Calculated properties

Calculations on P migration by the interstitial mechanism in SiO2 (α-quartz, charge -1) with r2SCAN meta-GGA (remark: this method missed its lab check) yield a migration barrier along [0 0 1] of 1.36 eV.
Calculations on diffusion of interstitial Au in fluorite-type calcium fluoride [Fm-3m] (q=-1) with HSE06 hybrid DFT (remark: In r2SCAN a form with the displaced host atom further from the guest, or the host further rearranged, lies up to 0.6 eV below the lowest compact form; The lowest form's or the saddle's largest moves, in the smaller cell and then in HSE06, add up to over 0.8 Å, so HSE06's value is less sure) yield a ΔE<sub>m</sub> for migration in the (1 1 1) plane of 0.12 eV.